{"formula": "one Mg atom on a free-standing octahedral (1T) PtSe₂ monolayer missing one Se atom from the upper face and a nearest Se atom from the lower face", "xc": "RPBE on r²SCAN+rVV10 geometries", "remark": "the same calculation in r2SCAN+rVV10 missed its lab check", "depth of the deepest binding site below the free-atom energy (positive if bound) [eV]": 2.32, "saddle-point energy for permeation relative to the free atom [eV]": -1.24, "most favorable site energy, adatom on the perfect sheet as reference [eV]": -1.98, "energy at the top of the pass-through path measured from the adatom state on the pristine monolayer [eV]": -0.90}
{"formula": "Al", "sg": "Fm-3m, #225", "case": "Ti_Al-H_i pair, 108-site supercell, 4.32 Å apart, sharing 1 host neighbour, H beside 4 Al", "xc": "r²SCAN", "remark": "not checked against measurements; may not be converged with the k-mesh", "binding energy Eb (positive values indicate an attractive interaction) [eV]": -0.017}
{"formula": "lone Bi adatom on suspended monolayer graphene with a Stone-Wales defect", "xc": "r²SCAN+rVV10", "remark": "this method missed its lab check", "depth of the deepest binding site below the free-atom energy (positive if bound) [eV]": 0.15, "saddle-point energy for permeation relative to the free atom [eV]": 8.39, "energy at the most stable site relative to bulk Bi [eV]": 2.40, "ETS for penetration vs. bulk Bi [eV]": 10.94, "most favorable site energy, adatom on the perfect sheet as reference [eV]": 0.03, "energy at the top of the pass-through path measured from the adatom state on the pristine monolayer [eV]": 8.57}
{"formula": "Cu", "sg": "Fm-3m, #225", "case": "complex of an interstitial B atom and a substitutional F_Cu defect, 108-site supercell", "xc": "PBEsol on rescaled r²SCAN geometries", "remark": "not checked against measurements; the lone B has another site of nearly the same energy; the interaction reaches far, so further shells and periodic images may matter", "binding energy (most stable structure identified, positive for attraction and negative for repulsion) [eV]": 1.094}
{"formula": "one Zr adatom on free-standing monolayer 1H-MoS₂ with a 21.8° pentagon/heptagon tilt grain boundary (S-S bonded)", "xc": "HSE06+rVV10 on r²SCAN+rVV10 geometries", "remark": "the same calculation in r2SCAN+rVV10 missed its lab check", "depth of the deepest binding site below the free-atom energy (positive if bound) [eV]": 8.84, "saddle-point energy for permeation relative to the free atom [eV]": -6.83, "most favorable site energy, adatom on the perfect sheet as reference [eV]": -5.71, "energy at the top of the pass-through path measured from the adatom state on the pristine monolayer [eV]": -3.70}
{"formula": "single Al atom on suspended monolayer h-BN with a B monovacancy, 4% biaxial tension applied", "xc": "RPBE on r²SCAN+rVV10 geometries", "remark": "the same calculation in r2SCAN+rVV10 missed its lab check", "depth of the deepest binding site below the free-atom energy (positive if bound) [eV]": 10.77, "most favorable site energy, adatom on the perfect sheet as reference [eV]": -10.78}
{"formula": "single Cs atom adsorbed on unsupported monolayer h-BN with an O-substituted B vacancy (3 rim sites occupied by O)", "xc": "HSE06+rVV10 on r²SCAN+rVV10 geometries", "remark": "the same calculation in r2SCAN+rVV10 missed its lab check", "depth of the deepest binding site below the free-atom energy (positive if bound) [eV]": 0.50, "saddle-point energy for permeation relative to the free atom [eV]": 7.04, "most favorable site energy, adatom on the perfect sheet as reference [eV]": -0.22, "energy at the top of the pass-through path measured from the adatom state on the pristine monolayer [eV]": 7.32}
{"formula": "single Ni adatom on free-standing pristine monolayer h-BN under 4% biaxial tensile strain", "xc": "rev-vdW-DF2 on r²SCAN+rVV10 geometries", "remark": "the same calculation in r2SCAN+rVV10 missed its lab check", "depth of the deepest binding site below the free-atom energy (positive if bound) [eV]": 1.39, "saddle-point energy for permeation relative to the free atom [eV]": 2.48}
{"formula": "one Ag adatom on freestanding monolayer h-BN with a ring vacancy of six atoms", "xc": "RPBE on r²SCAN+rVV10 geometries", "remark": "the same calculation in r2SCAN+rVV10 missed its lab check", "depth of the deepest binding site below the free-atom energy (positive if bound) [eV]": 2.50, "most favorable site energy, adatom on the perfect sheet as reference [eV]": -2.72}
{"formula": "one Bi atom on a free-standing pristine MoSe₂ monolayer with the trigonal prismatic 1H structure", "xc": "HSE06+rVV10 on r²SCAN+rVV10 geometries", "remark": "the same calculation in r2SCAN+rVV10 missed its lab check", "depth of the deepest binding site below the free-atom energy (positive if bound) [eV]": 0.39, "saddle-point energy for permeation relative to the free atom [eV]": 4.74}
{"formula": "unsupported defect-free hexagonal BL SiO₂ carrying a single nitrogen atom", "xc": "HSE06-D3(BJ) on r²SCAN+rVV10 geometries", "remark": "barely checked against measurements; a lower state that displaces an atom of the sheet isn't counted", "E(host) + E(free atom) − E(host + atom) at the lowest-energy site [eV]": 0.11, "energy relative to ½ N2 (at its deepest site) [eV]": 4.76}
{"formula": "one Ru atom on free-standing graphene with a six-atom hole (one ring) whose 6 rim atoms each carry one F", "xc": "r²SCAN+rVV10", "remark": "this method missed its lab check; a lower state that displaces an atom of the sheet isn't counted; a site away from the opening is lower", "depth of the deepest binding site below the free-atom energy (positive if bound) [eV]": 1.60, "energy at the most stable site relative to bulk Ru [eV]": 5.07, "most favorable site energy, adatom on the perfect sheet as reference [eV]": -0.16}
{"formula": "Li adatom on a free-standing 1H-WSe₂ monolayer with a nearest-neighbour Se divacancy in the top layer", "xc": "r²SCAN+rVV10", "remark": "this method missed its lab check", "depth of the deepest binding site below the free-atom energy (positive if bound) [eV]": 2.42, "saddle-point energy for permeation relative to the free atom [eV]": 1.53, "energy at the most stable site relative to bulk Li [eV]": -0.80, "ETS for penetration vs. bulk Li [eV]": 3.15, "most favorable site energy, adatom on the perfect sheet as reference [eV]": -1.22, "energy at the top of the pass-through path measured from the adatom state on the pristine monolayer [eV]": 2.73}
{"formula": "one Y atom on free-standing monolayer 1T-HfSe2 with one Se vacancy in the upper face", "xc": "HSE06+rVV10 on r²SCAN+rVV10 geometries", "remark": "the same calculation in r2SCAN+rVV10 missed its lab check; a site away from the opening is lower", "depth of the deepest binding site below the free-atom energy (positive if bound) [eV]": 4.46, "most favorable site energy, adatom on the perfect sheet as reference [eV]": -0.32}
{"formula": "one Sn atom on free-standing pristine monolayer 1T-SnS2", "xc": "RPBE on r²SCAN+rVV10 geometries", "remark": "the same calculation in r2SCAN+rVV10 missed its lab check; may not be converged", "depth of the deepest binding site below the free-atom energy (positive if bound) [eV]": 1.94}
{"formula": "one Hf atom on free-standing pristine monolayer 1T-ZrS2", "xc": "RPBE on r²SCAN+rVV10 geometries", "remark": "the same calculation in r2SCAN+rVV10 missed its lab check; may not be converged", "depth of the deepest binding site below the free-atom energy (positive if bound) [eV]": 4.97, "saddle-point energy for permeation relative to the free atom [eV]": -3.06}